{"compound": "LuMo6Se8", "space_group": "R-3", "system": "r2SCAN structure", "method": "PBEsol + Boltzmann transport with a constant mean free path", "remark": "not checked against measurements", "transverse Lorentz-force magnetoresistance Δρ/ρ (mean over three axes, B × MFP = 100 T nm) [%]": 1.8, "transverse Lorentz-force magnetoresistance Δρ/ρ (mean over three axes, B × MFP = 1000 T nm) [%]": 45, "longitudinal orbital magnetoresistance Δρ/ρ at Bℓ = 100 T nm, averaged over three axes [%]": 0.80, "longitudinal orbital magnetoresistance Δρ/ρ at Bℓ = 1000 T nm, averaged over three axes [%]": 28}